Calculated properties

Calculations on the Au interstitial in cristobalite-like GeSe2 in I-42d with DD-RSH-CAM (remark: a lower state may be missing; this method missed its lab check on levels) yield a zero-phonon line for hole capture in charge state 0 of 2.34 eV, a reorganization energy for hole capture by the q = 0 defect of 0.84 eV, a mean phonon energy ħω for hole capture at q = 0 of 18 meV, a Huang–Rhys factor S (lower bound, hole capture, q = 0) of 46.8, a classical hole capture barrier from the configuration coordinate diagram (initial charge 0) of 0.66 eV and an emission maximum assuming radiative hole capture by a center of charge 0 of 1.49 eV.
With r2SCAN with HSE06 band edges, we obtain for Bi at the Ce position in ceria (CeO2) (remark: this method missed its lab check on levels) a 0–0 transition energy for electron capture starting from charge state +1 of 2.19 eV, a relaxation energy E_rel (electron capture, initial charge +1) of 0.53 eV, a mean phonon energy ħω for electron capture at q = +1 of 56 meV, a lower bound on the HR factor for electron capture at charge +1 of 9.5, a classical electron capture barrier for charge state +1 of 1.30 eV and a FWHM at 300 K of the luminescence from electron capture by a centre of charge +1 of 0.46 eV.
With HSE06, we obtain for Cd at the Ge position in alpha-quartz GeO2 a 0–0 transition energy for electron capture starting from charge state 0 of 2.95 eV.
Calculations on the Fe interstitial in MgAl2O4 spinel with r2SCAN with HSE06 band edges (remark: a lower state may be missing) yield a zero-phonon line for hole capture in charge state +1 of 4.77 eV, a reorganization energy for hole capture by the q = +1 defect of 1.19 eV, a mean phonon energy ħω for hole capture at q = +1 of 87 meV, a Huang–Rhys factor S (lower bound, hole capture, q = +1) of 13.7, a classical hole capture barrier from the configuration coordinate diagram (initial charge +1) of 2.69 eV and an emission FWHM at 300 K for hole capture in charge state +1 of 0.78 eV.
With r2SCAN with HSE06 band edges, we obtain for Ag at the Al position in monoclinic YAl3N4 in Cm (an ordered alloy, on the 2a site with 4 N neighbours at a mean 1.96 Å) a 0–0 transition energy for electron capture starting from charge state -1 of 2.14 eV, a relaxation energy E_rel (electron capture, initial charge -1) of 0.54 eV, a mean phonon energy ħω for electron capture at q = -1 of 65 meV, a lower bound on the HR factor for electron capture at charge -1 of 8.3, a classical electron capture barrier for charge state -1 of 1.19 eV and a FWHM at 300 K of the luminescence from electron capture by a centre of charge -1 of 0.48 eV.
Calculations on the B interstitial in B1 PbS with r2SCAN+rVV10 with HSE06 band edges (remark: a lower state may be missing; this method missed its lab check on levels) yield a zero-phonon line for hole capture in charge state +1 of 0.61 eV, a reorganization energy for hole capture by the q = +1 defect of 0.25 eV, a mean phonon energy ħω for hole capture at q = +1 of 42 meV, a classical hole capture barrier from the configuration coordinate diagram (initial charge +1) of 0.14 eV and an emission FWHM at 300 K for hole capture in charge state +1 of 0.29 eV.
With DD-RSH-CAM, we obtain for Cr at the Dy position in cubic Dy2O3 in Ia-3 (on the 8a site with 6 O neighbours at a mean 2.28 Å) (remark: this method missed its lab check on levels) a 0–0 transition energy for electron capture starting from charge state +1 of 5.12 eV, a relaxation energy E_rel (electron capture, initial charge +1) of 1.25 eV, a mean phonon energy ħω for electron capture at q = +1 of 75 meV, a lower bound on the HR factor for electron capture at charge +1 of 16.7, a classical electron capture barrier for charge state +1 of 3.01 eV and a PL peak position for radiative electron capture by the +1 charge state of 3.87 eV.
Calculations on F at the Sb position in cubic ordered AlSb0.75As0.25 in P-43m (an ordered alloy) with r2SCAN+rVV10 with HSE06 band edges yield a 0–0 transition energy for electron capture starting from charge state +2 of 0.99 eV, a relaxation energy E_rel (electron capture, initial charge +2) of 0.43 eV, a mean phonon energy ħω for electron capture at q = +2 of 15 meV, a lower bound on the HR factor for electron capture at charge +2 of 29.2, a classical electron capture barrier for charge state +2 of 0.19 eV and a FWHM at 300 K of the luminescence from electron capture by a centre of charge +2 of 0.35 eV.
Calculations on Ca at the In position in tetragonal ordered In0.5Al0.5P in P-4m2 with HSE06 (remark: not checked against measurements) yield a 0–0 transition energy for electron capture starting from charge state 0 of 2.03 eV, a relaxation energy E_rel (electron capture, initial charge 0) of 0.32 eV, a mean phonon energy ħω for electron capture at q = 0 of 31 meV, a lower bound on the HR factor for electron capture at charge 0 of 10.3, a classical electron capture barrier for charge state 0 of 2.32 eV and a PL peak position for radiative electron capture by the 0 charge state of 1.72 eV.
Calculations on Pt at the Cd position in zinc-blende CdS with DD-RSH-CAM yield a 0–0 transition energy for electron capture starting from charge state +1 of 1.57 eV, a relaxation energy E_rel (electron capture, initial charge +1) of 0.31 eV, a mean phonon energy ħω for electron capture at q = +1 of 35 meV, a classical electron capture barrier for charge state +1 of 1.28 eV, a PL peak position for radiative electron capture by the +1 charge state of 1.26 eV and a FWHM at 300 K of the luminescence from electron capture by a centre of charge +1 of 0.32 eV.
Calculations on Pt at the La position in rhombohedral LaAlO3 in R-3c with HSE06 yield a 0–0 transition energy for electron capture starting from charge state 0 of 2.97 eV, a relaxation energy E_rel (electron capture, initial charge 0) of 1.29 eV, a mean phonon energy ħω for electron capture at q = 0 of 72 meV, a lower bound on the HR factor for electron capture at charge 0 of 18.0, a classical electron capture barrier for charge state 0 of 0.55 eV and a PL peak position for radiative electron capture by the 0 charge state of 1.68 eV.
With r2SCAN with HSE06 band edges, we obtain for Pb at the La position in C-type La2O3 (on the 8a site with 6 O neighbours at a mean 2.45 Å) (remark: this method missed its lab check on levels) a 0–0 transition energy for electron capture starting from charge state +1 of 2.63 eV, a relaxation energy E_rel (electron capture, initial charge +1) of 1.26 eV, a mean phonon energy ħω for electron capture at q = +1 of 52 meV, a lower bound on the HR factor for electron capture at charge +1 of 24.3, a classical electron capture barrier for charge state +1 of 0.38 eV and a FWHM at 300 K of the luminescence from electron capture by a centre of charge +1 of 0.69 eV.